Calculated properties

Within DFT-PBEsol, tetragonal TaHfSr2O6 (P4/mmm, No. 123) is found to have an elastic constant C33 of 385.1 GPa and an elastic constant C44 of 58.98 GPa. Within DFT-PBEsol, trigonal AlGaInAs3 (P3m1, No. 156) is found to have an elastic constant C33 of 130.4 GPa, an elastic constant C44 of 30.83 GPa, a Poisson's ratio (Hill average) of 0.270, a Vickers hardness (empirical estimate) of 5.297 GPa, a longitudinal speed of sound in a polycrystal of 4.761 km/s and a transverse speed of sound in a polycrystal of 2.671 km/s.